{"compound": "neutral Hf–O bond hydrolysis in Hf(OH)3–OHf(OH)3 (HfO2 cluster model) in water", "system": "4 further explicit waters, in pure water, hydrolysis", "method": "ωB97M-V/SMD//B3LYP-D4", "remark": "this method missed its lab check; the metal has fewer neighbors than in many solids, so may react far more easily than its film; the metal may hold too few waters; ωB97M-V's barriers on metals are below measured ones; forms with a further bridge, which can be much lower, were left out", "gas-phase electronic energy term in the Gibbs free energy barrier ΔG‡ at 25 °C [kJ mol⁻¹]": 81.9, "ΔΔG‡_solv (continuum model, 25 °C) [kJ mol⁻¹]": -30.5, "zero-point energy contribution to the Gibbs free energy of activation at 25 °C [kJ mol⁻¹]": 1.4, "finite-temperature enthalpy correction to the Gibbs free energy barrier (without ZPVE) at 25 °C [kJ mol⁻¹]": -3.1, "-TΔS term in the Gibbs free energy barrier at 25 °C [kJ mol⁻¹]": 7.1}
{"compound": "amorphous SiO2 with 2.1 OSiMe3 and 2.1 OH per nm²", "system": "etch step (*O)3Si(OH) + HF(g) + H2O(g) → (*O)3SiF + H2O(g) + H2O(g) (HF replacing OH, with H2O as the proton's relay), at the Si that starts bonded to O at 1.60, O at 1.61, O at 1.62 and O at 1.65 Å, whose 1.62 Å bond breaks, 1.45 nm² cell", "method": "transition-state theory on r2SCAN+rVV10", "remark": "this method missed its lab check on barriers; one patch of a glass that a learned potential made; one site of one small amorphous model; the products lie above the transition state", "log₁₀ of the surface reaction rate constant k (s⁻¹) from the adsorbed state at 25 °C": -0.5, "log₁₀ of the surface reaction rate constant k (s⁻¹) from the adsorbed state at 250 °C": 4.5, "log₁₀ of the surface reaction rate constant k (s⁻¹) from the adsorbed state at 600 °C": 7.1}